Computed values

At the r2SCAN+D3(BJ) level, BaMgB2O5 (C2) (remark: without LO-TO splitting) shows a top zone-centre optical mode of 1381 cm⁻¹.

According to DFT (LDA), N1 Sc6 Sn2 (Fm-3m) has a volume of 18.8 Å³ per atom.

At the rev-vdW-DF2 level, Cd1 S1 Se3 Te2 Zn5 (Cm) shows a ΔHf of -0.63 eV/atom.

At the PBE0-1/3+SOC level, Cd2 S3 Se1 Zn2 (Amm2) shows a theoretical band gap of 3.32 eV.

At the DFT-PBEsol level, Bi5 O12 Sb1 W1 (P1) (remark: without LO-TO splitting) shows a top zone-centre optical mode of 802 cm⁻¹.

At the PET-MAD-S 1.6 (machine-learned potential) level, WC-type ZrSe (P-6m2) shows a ΔHf of -1.57 eV/atom.

According to MACE-MPA-0 (machine-learned potential), C2 Fe2 La1 (I4/mmm) (remark: without LO-TO splitting) has a top zone-centre optical mode of 555 cm⁻¹.

According to HSEsol, AlSc2In (Cmcm) (on the lattice of MgSc2In) has a theoretical band gap of 0.00 eV.